LiNbO$_3$(11$\bar{2}$0) with an Ir(001) overlayer by r2SCAN+rVV10 -> vertical distance across the interface 1.51 angstrom